DFT results

[RPBE] Pt on Rh(111) at 100 Pa and 250 °C: energy of the most favorable exchange with the second layer = 0.44 eV, activation energy for O + H = 0.83 eV, forward activation energy of the OH + H step = 0.23 eV
[r2SCAN+rVV10] tetragonal potassium tetrachloroborate in I4̄2m: density = 2.03 g cm⁻³, ΔE vs. competing phases = -47 meV atom⁻¹, E_coh per atom = 3.67 eV per atom
[r2SCAN+rVV10] BaMgZnI6 in Pc: net spin moment = 0.00 Bohr magnetons per atom
[r²SCAN] tetragonal Er₂MgNi₂ in P4/mbm: density = 8.19 g cm⁻³, ΔE vs. competing phases = 10 meV atom⁻¹, density of states at the Fermi level = 0.70 per eV per atom
[VASP (PBEsol with hybrid band edges)] Ta-doped (10^20.65 cm⁻³) MoSe₂ alloyed with 10% WSe₂ and grown at 1100 °C with an anion share of 0.75: log10 of the hole concentration in cm⁻³ = 20.65, acceptor ionization energy = 0.162 eV, base-10 logarithm of the equilibrium solubility in cm⁻³ = 20.74, supersaturation expressed as a chemical potential difference = -0.0600 eV
[r²SCAN] tetragonal Cs₂SrH₄ in I4/mmm: atomic volume = 26.2 Å^3/atom
[r²SCAN] cubic CaYPt₂ in Fm3̄m, (331) facet: γ_surf = 1.07 J m-2
[HSE06] tetragonal Ba₄Bi₂Te in I4̄2d: calculated smallest direct gap = 1.45 eV